Computed values

We ran SevenNet-l3i5 (machine-learned potential) on Sc3Ga (Pm-3m) and found that its bulk modulus B0 is 69 GPa. We ran GGA-PBEsol on A15 Ta3Si (Pm-3n) and found that its bulk modulus B0 is 211 GPa. We ran PET-OMAD-S (machine-learned potential) on ZrSeS (Imma) and found that its bulk modulus B0 is 38 GPa. We ran GGA-PBEsol on AuCoS2 (P2/c) and found that its bulk modulus B0 is 128 GPa. We ran GGA-PBEsol on Ca2RuRhO6 (C2/m) and found that its bulk modulus B0 is 174 GPa. We ran PET-OMat-S (machine-learned potential) on Ce4Pd8CuPtGa6 (I-42m) and found that its bulk modulus B0 is 94 GPa. We ran SevenNet-l3i5 (machine-learned potential) on Rh4Co (C2/m) and found that its bulk modulus B0 is 246 GPa. When Ta3NbAu8 (Immm) is calculated with PET-OMat-S (machine-learned potential), the bulk modulus B0 is 182 GPa. When IrZn8 (I4/mmm) is calculated with PET-MAD-S 1.6 (machine-learned potential), the bulk modulus B0 is 98 GPa. When Pb6Se5S (P-62m) is calculated with r²SCAN, the bulk modulus B0 is 51 GPa. When RbLi2AcBiSb (C2/m) is calculated with HSE, the bulk modulus B0 is 24 GPa. We ran r²SCAN on Zn2CuAg (Imma) and found that its bulk modulus B0 is 116 GPa.